With PET-OMat-S (machine-learned potential), we obtain for AuCo₅Sn₆ [P3̄m1] a lowest optical phonon at the zone centre (negative if imaginary) of 53.67 cm⁻¹.